tetragonal ZnTa2O6 (zinc tantalate) (P4_2/mnm), (100)-oriented surface, 9.5 Å thick film; HSE06; calculated band gap 4.98 eV; vs expt.: bulk ZnTa2O6 (Pbcn): band gap 4.36 eV
211 MAX phase vanadium aluminum carbide, Ta substituting for vanadium, 1 out of 16; MACE-MPA-0 (machine-learned potential); substitution energy 0.10 eV
triclinic Sc6Te5BrS6 (P-1), long dopant–dopant distance; LDA (remark: doubtful: it includes the strain energy of another functional's geometry); interaction energy of the pair (negative for attraction) 0.131 eV
monoclinic Ir2AuZn3 (P2/m); LDA; calculated band gap 0.00 eV